Simulation summary

Calculations on a surface O atom (bonded to H and Al, and to Mo of the adsorbate; donating 2 H bonds to O; 0.7 Å above the adsorbate-free surface's top heavy atom) beside intact adsorbed MoOCl4 on hydroxylated α-Al2O3(0001) (15.3 bridging OH/nm²) (surface coverage 0.73 nm⁻²) with r²SCAN on r²SCAN+rVV10 geometries (remark: a bond of the surface opens; less sure, as electrons probably drifted into a level that the hole pulls down) yield a Bader charge of O (with the core hole, counting its charge) of -0.87 e.
Calculations on a surface O atom (bonded to Si, and to Al of the adsorbate; 0.3 Å below the adsorbate-free surface's top heavy atom) beside the adsorbed product of the step O-AlMe(OiPr)* + H → O-Al(OiPr)* + CH4 (earlier: AlMe2(OiPr) monomer binds at O-H and loses Me as CH4) on α-cristobalite SiO2(101) with 4.9 single silanols per nm² (coverage 0.61 per nm²) with r²SCAN on r²SCAN+rVV10 geometries (remark: the product may have lower forms) yield a Bader charge of O (ground state) of -1.64 e and a Bader charge of O (with the core hole, counting its charge) of -0.91 e.